## AlMe2Cl adsorbed on bare Si(111), with adatoms and rest atoms (2×2), molecular adsorption, coverage 0.65 nm⁻²
r²SCAN+rVV10 results
remark: partly dissociated, with a bond stretched by over 18%; at best metastable, as a reacted form is lower in r2SCAN+rVV10
shortest bond length between an Al atom of the adsorbate and an Si atom of the surface: 2.54 Å
shortest bond length between an Cl atom of the adsorbate and an Si atom of the surface: 2.25 Å
largest change in aluminum-chlorine bond length on adsorption: 0.440 Å
largest change in aluminum-carbon bond length on adsorption: 0.018 Å